Calculated properties

Within r2SCAN + transition-state theory, H interstitial in amorphous Ga-Zn-O (Ga:Zn = 2:1) (simulation cell of 168 atoms, sample ID 1) (remark: a learned potential made the glass; not checked against measurements) is found to have a H/D diffusivity ratio, D_H/D_D, at 100 °C of 3.0, a H/D diffusivity ratio, D_H/D_D, at 200 °C of 2.3, a H/D diffusivity ratio, D_H/D_D, at 300 °C of 1.9 and a H/D diffusivity ratio, D_H/D_D, at 400 °C of 1.7.
H interstitial in amorphous In-Zn-O (In:Zn = 1:2) (simulation cell of 156 atoms, sample ID 3) was studied in r2SCAN + transition-state theory (remark: a learned potential made the glass; not checked against measurements), where its H/D diffusivity ratio, D_H/D_D, at 100 °C equals 2.9, its H/D diffusivity ratio, D_H/D_D, at 200 °C equals 2.3, its H/D diffusivity ratio, D_H/D_D, at 300 °C equals 2.0 and its H/D diffusivity ratio, D_H/D_D, at 400 °C equals 1.8.